DFT results

compound, space group, system, theory, remark, result
C14 Laves phase Tc2Sc, -, -, DFT (LDA), -, density of states N(E) averaged over approximately E_F ± 0.4 eV 0.927 states/eV per atom
Al2PAs, R-3m, "Sb substituting for As, 25% Sb", r²SCAN+SOC, -, density of states N(E) averaged over approximately E_F ± 0.4 eV 0.246 states/eV per atom
Zr2FeSi2, C2/m, "neutral Fe-on-Si antisite (9-fold site), 30-atom cell", DFT (r2SCAN), -, density of states N(E) averaged over approximately E_F ± 0.4 eV 0.646 states/eV per atom; degree of spin polarisation around E_F -15.78 %; total spin moment m_s of the cell 10.56 Bohr magnetons; highest spin moment of any atom 2.334 Bohr magnetons
trigonal Sc3GeS2, P-3m1, "Bi_Ge, substituted fraction x = 1/4", r²SCAN+rVV10, -, density of states N(E) averaged over approximately E_F ± 0.4 eV 0.396 states/eV per atom
Heusler AlCo2Nb, Fm-3m, "neutral Al_Nb, calculated in a cell of 32 atoms", HSE03, -, density of states N(E) averaged over approximately E_F ± 0.4 eV 0.340 states/eV per atom; degree of spin polarisation around E_F 15.77 %; total spin moment m_s of the cell 14.03 Bohr magnetons; highest spin moment of any atom 1.372 Bohr magnetons
trigonal Pt3TaSe6Te2, P3m1, "Ga_Pt (site 1 of 3), substituted fraction x = 1/9", rVV10, -, density of states N(E) averaged over approximately E_F ± 0.4 eV 0.414 states/eV per atom
tetragonal AlPt4Mg2Si3, P-4m2, "neutral Va_Al, calculated in a cell of 40 atoms", hybrid DFT (HSE06), -, density of states N(E) averaged over approximately E_F ± 0.4 eV 0.332 states/eV per atom
monoclinic WTa3S7Se, Cm, "neutral S_i, calculated in a cell of 36 atoms", SOGGA, -, density of states N(E) averaged over approximately E_F ± 0.4 eV 0.486 states/eV per atom
tetragonal Ni4La2GeP3, P4mm, "neutral Va_La (next to 4 Ge, 4 La, 8 Ni and 6 P), calculated in a cell of 30 atoms", DFT (r2SCAN), -, density of states N(E) averaged over approximately E_F ± 0.4 eV 0.598 states/eV per atom
LaScGa6, P4/mmm, "Al substituting for Ga (next to 8 Ga, 2 La and 2 Sc), 1 in 24", hybrid DFT (HSE06), -, density of states N(E) averaged over approximately E_F ± 0.4 eV 0.367 states/eV per atom
MnAu5Zn2, Pbam, "neutral Mn vacancy, 32-atom cell", HSE03, -, density of states N(E) averaged over approximately E_F ± 0.4 eV 0.264 states/eV per atom; degree of spin polarisation around E_F -4.87 %; total spin moment m_s of the cell 13.64 Bohr magnetons; highest spin moment of any atom 4.457 Bohr magnetons
trigonal Al5InP4Sb2, P3m1, -, optB88-vdW, -, density of states N(E) averaged over approximately E_F ± 0.4 eV 0.109 states/eV per atom
D022 Al3V, -, "Sc_Al (site 1 of 2), substituted fraction x = 1/27", LAK, "doubtful: the average over energy may be far from the value at the Fermi level itself, and can even change the other way", density of states N(E) averaged over approximately E_F ± 0.4 eV 0.287 states/eV per atom
MoAl4, Cm, "Bi substituting for Al (site 1 of 7), 4.17% Bi", optPBE-vdW, -, density of states N(E) averaged over approximately E_F ± 0.4 eV 0.221 states/eV per atom
monoclinic GaIr4Y4, C2/m, -, optB88-vdW, -, density of states N(E) averaged over approximately E_F ± 0.4 eV 0.588 states/eV per atom
rhombohedral TcCsCl6, R-3m, "Rb_Cs, substituted fraction x = 1/4", r²SCAN+D3(BJ), "doubtful: the average over energy may be far from the value at the Fermi level itself, and can even change the other way", density of states N(E) averaged over approximately E_F ± 0.4 eV 0.874 states/eV per atom